DFT results

monoclinic PbSnSr2Br8 (space group C2/m) by r2SCAN+rVV10 -> mean interatomic distance between tin and its 6 nearest neighbouring atoms 3.000 Å, mean interatomic distance between lead and its 6 nearest neighbouring atoms 3.042 Å
cubic titanium dioxide (space group Fd-3m) by PBEsol -> minimum optical phonon frequency ω_min at the Γ point (imaginary modes negative) -116.7 1/cm
trigonal Zn3HgSeTe3 (space group P3m1) by PBEsol -> minimum optical phonon frequency ω_min at the Γ point (imaginary modes negative) 22.25 1/cm
tetragonal AlRu3Ti2 (space group P4/mmm), ε_biax = +1.2% in the (001) plane by AM05 -> strain energy per atom 5.211 meV atom⁻¹, mean in-plane normal stress in the tension-positive convention 5.339 GPa
orthorhombic RhYC2 (space group Amm2), uniaxial [010] strain of -2% by HSE06 -> minimum optical phonon frequency ω_min at the Γ point (imaginary modes negative) 146.1 1/cm
triclinic Ni3Pt3Co3WMn2 (space group P-1) by PBEsol -> formation enthalpy -0.15 eV/atom
tetragonal AuNiTi2 (space group P4mm) by r²SCAN -> V/N 15.1 Å³ per atom
orthorhombic InScCdO4 (space group Imma) by LDA -> E_mix (ref. CdIn2O4 and CdSc2O4, both Fd-3m) 28.30 meV atom⁻¹
orthorhombic AgMgCsSe2 (space group Cmme) by r²SCAN -> a-axis length 6.411 Å, unit cell dimension b 14.74 Å, cell parameter along the c axis 6.466 Å, ρ_calc 4.599 g cm⁻³, average nearest-neighbor distance ⟨dNN⟩ 2.755 Å, mean interatomic distance between magnesium and its 4 nearest neighbouring atoms 2.599 Å
monoclinic Zn2AgCuRb2Se4 (space group C2/m), uniaxial [100] strain of -2.4% by DD-r2SCANH -> calculated lowest direct bandgap 3.417 eV
cubic GaPtNb (space group F-43m) by LDA (VWN) -> electron effective mass m* 0.11 mₑ
cubic AlCuCoNb (space group F-43m) by r2SCAN-L -> calculated VBM–CBM gap 0.16 eV
monoclinic RuPSe (space group P21/c), at p = 9 GPa by N12-SX -> calculated lowest direct bandgap 1.673 eV
ScBa2TaO6 (space group Amm2) by PBEsol -> formation enthalpy -3.27 eV/atom
CuBS2 (space group I-42d), +3% biaxial strain in the (110) plane by r²SCAN -> strain perpendicular to the (110) plane -1.520 %
cubic manganese aluminum (space group Pm-3m), ε_biax = +1.6% in the (110) plane by r2SCAN+SOC -> magnetic moment 1.67 μB per atom
orthorhombic CuNiRhZr (space group Pmmm), uniaxial [001] strain of +1.5% by r²SCAN -> V/N 14.1 Å³ per atom
trigonal LaCaNaH6 (space group P3) by PBEsol -> minimum optical phonon frequency ω_min at the Γ point (imaginary modes negative) 33.30 1/cm, relative permittivity εr (electronic contribution, averaged over directions) 4.938, orientationally averaged refractive index in the long-wavelength limit 2.222, optical anisotropy Δn (ne − no) 0.031
rhombohedral Al3Cu3Ag2 (space group R32) by HSE06 -> calculated VBM–CBM gap 0.00 eV
Ta3NbCo4Ge4 (space group P-43m), -0.5% uniaxial strain along [110] by MACE-MPA-0+D3(BJ) (machine-learned potential) -> V/N 15.3 Å³ per atom
tetragonal CuAg2AsTe4 (space group I-4) by r²SCAN -> minimum optical phonon frequency ω_min at the Γ point (imaginary modes negative) 24.57 1/cm
monoclinic Ga4In3NAs6 (space group Cm) by r²SCAN -> formation enthalpy -0.34 eV/atom
tetragonal Sr2LiNTe (space group P4/mmm) by optB86b-vdW (remark: doubtful: it includes the strain energy of another functional's geometry) -> formation enthalpy -1.11 eV/atom
rhombohedral YLaS2 (space group R3m) by rSCAN -> formation enthalpy -2.33 eV/atom
TaNiSb (space group P63/mmc) by r²SCAN -> intraband plasma frequency ωp (isotropic average) 3.433 eV, bare in-plane plasma frequency ωp,ab 3.474 eV, ⟨ρλ⟩ (orientational average) 14.65 10⁻¹⁶ Ω m², resistivity–mean free path product in the basal plane 14.06 10⁻¹⁶ Ω m², c-axis resistivity scaling figure of merit (ρ0λ) 15.97 10⁻¹⁶ Ω m²
cubic SnCuAgZr (space group F-43m) by MACE-MPA-0 (machine-learned potential) -> minimum optical phonon frequency ω_min at the Γ point (imaginary modes negative) 109.2 1/cm
tetragonal Y4CNO2 (space group I4/mmm) by OFR2 -> density of states within about 0.2 eV of the Fermi energy 0.184 states/eV per atom
monoclinic Zn2CdSSe2 (space group Cm), uniaxial [100] strain of +2% by AM05 -> calculated lowest direct bandgap 0.902 eV
trigonal TlSnCsCl6 (space group P312) by PBEsol -> bulk modulus B 12 GPa
tetragonal Ti2Si (space group P4/nmm) by HSE06 (remark: doubtful: it includes the strain energy of another functional's geometry) -> formation enthalpy -0.66 eV/atom
monoclinic Pt2VS6 (space group C2/m) by r²SCAN (remark: doubtful: it includes the strain energy of another functional's geometry) -> formation enthalpy -0.60 eV/atom
LaCuO2 (space group P63/mmc) by PBEsol -> low-frequency dielectric constant 12.5